First-principles data

r2SCAN+rVV10 shifted to the HSE06 gap gives monoclinic Tl₂Sr₃I₈ [No. 12] an energy at which direct absorption first reaches 1 per micrometre of 4.54 eV, a calculated absorption threshold measured from the band-gap energy of 0.17 eV, an energy at which direct absorption first reaches 10 per micrometre of 4.72 eV, an optical absorption coefficient for vertical transitions at a wavelength of 589 nm of 0.00 per μm and an ideal solar conversion efficiency of a 0.5 micron thick PV cell without phonon-assisted absorption of 0.0 %.
r2SCAN+rVV10 shifted to the HSE06 gap gives monoclinic C₁₂H₉Br₂O₄P [No. 7] an energy at which direct absorption first reaches 1 per micrometre of 5.05 eV, a calculated absorption threshold measured from the band-gap energy of 0.06 eV, an energy at which direct absorption first reaches 10 per micrometre of 5.16 eV, an optical absorption coefficient for vertical transitions at a wavelength of 589 nm of 0.00 per μm and an ideal solar conversion efficiency of a 0.5 micron thick PV cell without phonon-assisted absorption of 0.0 %.
r2SCAN shifted to the HSE06 gap predicts that monoclinic TlZn(SO₄)Cl [No. 14] has an energy at which direct absorption first reaches 1 per micrometre of 5.96 eV, a calculated absorption threshold measured from the band-gap energy of 0.25 eV, an energy at which direct absorption first reaches 10 per micrometre of 6.15 eV, an optical absorption coefficient for vertical transitions at a wavelength of 589 nm of 0.00 per μm and an ideal solar conversion efficiency of a 0.5 micron thick PV cell without phonon-assisted absorption of 0.0 %.
r2SCAN shifted to the HSE06 gap gives monoclinic Ca₂SmTaO₆ [No. 7] (remark: 4f levels left out) an energy at which direct absorption first reaches 1 per micrometre of 6.13 eV, a calculated absorption threshold measured from the band-gap energy of 0.07 eV, an energy at which direct absorption first reaches 10 per micrometre of 6.24 eV, an optical absorption coefficient for vertical transitions at a wavelength of 589 nm of 0.00 per μm and an ideal solar conversion efficiency of a 0.5 micron thick PV cell without phonon-assisted absorption of 0.0 %.